GeO4Si (space group Cmmm, No. 65), neutral O-site vacancy (next to 1 Ge and 2 Si), 24-atom cell by r²SCAN -> average outward breathing displacement of the defect's nearest neighbours -0.167 angstrom, greatest distance moved by any host atom 0.689 angstrom
RbBeF3 (rubidium beryllium fluoride) (space group P212121, No. 19), neutral F-site vacancy (site 1 of 3), 40-atom cell by HSE06 -> average outward breathing displacement of the defect's nearest neighbours -0.083 angstrom, greatest distance moved by any host atom 0.341 angstrom
Zr3TiMo2N6 (zirconium titanium molybdenum nitride) (space group P-1, No. 2), neutral N-site vacancy (next to 1 Mo, 2 Ti and 3 Zr), 36-atom cell by r²SCAN -> average outward breathing displacement of the defect's nearest neighbours 0.027 angstrom, greatest distance moved by any host atom 0.140 angstrom
Ge8SiSn3 (space group Pmm2, No. 25), neutral Sn-site vacancy (next to 4 Ge), 24-atom cell by r²SCAN -> average outward breathing displacement of the defect's nearest neighbours -0.214 angstrom, greatest distance moved by any host atom 0.351 angstrom
BrClH2K4 (space group P2/m, No. 10), neutral H-site vacancy (site 2 of 2), 32-atom cell by r²SCAN -> average outward breathing displacement of the defect's nearest neighbours 0.096 angstrom, greatest distance moved by any host atom 0.113 angstrom
Ta6Nb5 (space group C2/m), neutral Nb-on-Ta antisite (site 1 of 3), 33-atom cell by r²SCAN -> average outward breathing displacement of the defect's nearest neighbours -0.009 angstrom, greatest distance moved by any host atom 0.020 angstrom
CaTl2HgF6 (calcium thallium mercury fluoride) (space group P1, No. 1), neutral F-site vacancy (site 5 of 6), 30-atom cell by HSE06 -> average outward breathing displacement of the defect's nearest neighbours -0.082 angstrom, greatest distance moved by any host atom 0.599 angstrom
HfSn2PtS8 (hafnium tin platinum sulfide) (space group P3m1, No. 156), neutral Sn-site vacancy (site 1 of 2), 36-atom cell by r2SCAN+rVV10 -> average outward breathing displacement of the defect's nearest neighbours -0.245 angstrom, greatest distance moved by any host atom 1.941 angstrom
NiCdF6 (nickel cadmium fluoride) (space group R-3, No. 148), neutral antisite Cd on the Ni sublattice, 32-atom cell by r²SCAN -> average outward breathing displacement of the defect's nearest neighbours 0.267 angstrom, greatest distance moved by any host atom 0.302 angstrom
RuNiGe4 (space group Fmmm), neutral Ru vacancy, 24-atom cell by r²SCAN -> average outward breathing displacement of the defect's nearest neighbours -0.031 angstrom, greatest distance moved by any host atom 0.270 angstrom
Sr2HfTiO6 (strontium hafnium titanium oxide) (space group C2/m, No. 12), neutral antisite Hf on the Sr sublattice, 30-atom cell by r²SCAN -> average outward breathing displacement of the defect's nearest neighbours -0.067 angstrom, greatest distance moved by any host atom 0.731 angstrom
HfZrCS (space group R3m), neutral Zr vacancy, 28-atom cell by r²SCAN -> average outward breathing displacement of the defect's nearest neighbours 0.094 angstrom, greatest distance moved by any host atom 0.098 angstrom